## GaAs, Pt_Ga, charge +1, spin 1, about Cs symmetry, nucleus: As with 4 Ga at 2.45 to 2.46 Å, 6.18 Å from the atom with the most spin
PBEsol on HSE06 geometries results
remark: the ground state is unsure; sensitive to the k-mesh; the isotropic part lacks core polarization; in a test radical the isotropic part was over 25% off the all-electron value
isotropic ⁷⁵As hyperfine coupling a: 22.5 MHz
axial ⁷⁵As hyperfine coupling b (A∥ = a + 2b): 4.11 MHz